Computed values

Within r2SCAN+rVV10, SrTiO3(001) (tetragonal, TiO2-terminated), starting from the bare surface, with 2.5 O per square nanometre exchanged for 2 Cl apiece (lateral cell area of 1.21 nm²) is found to have a shift of the vacuum level from the unmodified surface, relative to the potential deep in the slab of 1.70 eV. β-Si3N4(10-10) with 4.5 × 10¹⁴ Cl atoms/cm² adsorbed on the previously clean surface (lateral cell area of 1.32 nm²) was studied in HSE06//r2SCAN+rVV10 (remark: a rebuilt layer, which a real surface needn't reach), where its shift of the vacuum level from the unmodified surface, relative to the potential deep in the slab equals 0.16 eV. Within RPBE//r2SCAN+rVV10, HBr-modified α-Al2O3(1-102) (0.8 molecules/nm² adsorbed on the bare surface) (lateral cell area of 1.22 nm²) is found to have a shift of the vacuum level from the unmodified surface, relative to the potential deep in the slab of 0.54 eV. Within r2SCAN+rVV10, rearranged fluorinated h-La2O3(0001) (with F) plus 5.0 nm⁻² of adsorbed HF (lateral cell area of 1.20 nm²) (remark: a rebuilt layer, which a real surface needn't reach) is found to have a shift of the vacuum level from the unmodified surface, relative to the potential deep in the slab of -0.52 eV. Within rev-vdW-DF2//r2SCAN+rVV10, pristine Cu2O(111) after adsorption of 7.3 HCl/nm² (lateral cell area of 1.24 nm²) (remark: a rebuilt layer, which a real surface needn't reach) is found to have a shift of the vacuum level from the unmodified surface, relative to the potential deep in the slab of 0.21 eV. HF-covered rutile GeO2(110) (0.9 HF/nm², initially bare) (lateral cell area of 1.07 nm²) was studied in rev-vdW-DF2//r2SCAN+rVV10 (remark: sensitive to the slab's thickness), where its shift of the vacuum level from the unmodified surface, relative to the potential deep in the slab equals -0.09 eV. Within rev-vdW-DF2//r2SCAN+rVV10, Ge(111), each top Ge atom capped by one H, after adsorption of 9.6 H nm⁻² (lateral cell area of 1.25 nm²) (remark: a rebuilt layer, which a real surface needn't reach; r2SCAN+rVV10 missed its lab check on level shifts) is found to have a shift of the vacuum level from the unmodified surface, relative to the potential deep in the slab of 0.00 eV. the originally bare (010) face of alpha-MoO3 with 3.1 oxygen atoms removed per square nanometer and 2 F put in place of each (lateral cell area of 1.29 nm²) was studied in rev-vdW-DF2//r2SCAN+rVV10 (remark: the slab may be too thin), where its shift of the vacuum level from the unmodified surface, relative to the potential deep in the slab equals -0.24 eV. a rearranged form of bare monoclinic ZrO2(001), after adsorbing 0.9 HCl per nm² (1.07 nm² cell) was studied in RPBE//r2SCAN+rVV10, where its shift of the vacuum level from the unmodified surface, relative to the potential deep in the slab equals -0.23 eV. Within RPBE//r2SCAN+rVV10, initially bare GaN(10-10), after adsorbing 8.1 F per nm² (0.99 nm² cell) (remark: a rebuilt layer, which a real surface needn't reach) is found to have a shift of the vacuum level from the unmodified surface, relative to the potential deep in the slab of 1.74 eV. I-adsorbed InP(110) (θ = 2.7 I/nm², initially adsorbate-free surface) (lateral cell area of 1.47 nm²) was studied in r2SCAN+rVV10 (remark: a rebuilt layer, which a real surface needn't reach; this method missed its lab check on level shifts), where its shift of the vacuum level from the unmodified surface, relative to the potential deep in the slab equals 0.70 eV. H/4H-SiC(11-20) at 22.4 H per nm², starting from the bare surface (lateral cell area of 1.07 nm²) was studied in r2SCAN+rVV10 (remark: a rebuilt layer, which a real surface needn't reach; this method missed its lab check on level shifts), where its shift of the vacuum level from the unmodified surface, relative to the potential deep in the slab equals -0.78 eV. Within RPBE//r2SCAN+rVV10, clean anatase TiO2(001) with 1.6 O/nm² exchanged for S (lateral cell area of 1.28 nm²) (remark: the starting surface has a lower form) is found to have a shift of the vacuum level from the unmodified surface, relative to the potential deep in the slab of 0.67 eV. α-quartz SiO2(10-10) with 7.6 vicinal silanols per nm², after replacing 2.3 OH per nm² by Cl (lateral cell area of 1.31 nm²) was studied in rev-vdW-DF2//r2SCAN+rVV10, where its shift of the vacuum level from the unmodified surface, relative to the potential deep in the slab equals -0.19 eV. Si(111):OH (1 ML OH on the top Si atoms) after substitution of 7.8 OH nm⁻² by F (lateral cell area of 1.15 nm²) was studied in HSE06//r2SCAN+rVV10 (remark: r2SCAN+rVV10 missed its lab check on level shifts), where its shift of the vacuum level from the unmodified surface, relative to the potential deep in the slab equals 2.31 eV. Within RPBE//r2SCAN+rVV10, OH/H2O-terminated AlN(0001) (3:1, one ligand on every top Al) after HF adsorption at 6.0 nm⁻² (lateral cell area of 1.00 nm²) (remark: a rebuilt layer, which a real surface needn't reach; the polar slab has an unscreened field; the starting surface has a lower form) is found to have a shift of the vacuum level from the unmodified surface, relative to the potential deep in the slab of 1.24 eV.